Computed values

* adsorbate-free Pd(111), surface Pd atom (bonded to 9 Pd, and to 2 C of the adsorbate; 0.2 Å above the adsorbate-free surface's top heavy atom) beside intact adsorbed hexafluoroacetylacetone (enol), surface coverage 0.95 nm⁻²: r2SCAN ΔSCF on r2SCAN+rVV10 geometries (remark: its lab check passed, but had no case like this) core-level Pd 3d5/2 binding energy (from the Fermi level, calibrated to one measured line) 335.93 eV, core-level Pd 3d5/2 binding-energy shift (relative to the substrate's own line) 0.84 eV, initial-state part of the Pd 3d5/2 shift (relative to the substrate's own line) 0.46 eV, final-state (screening) part of the Pd 3d5/2 shift (relative to the substrate's own line) 0.38 eV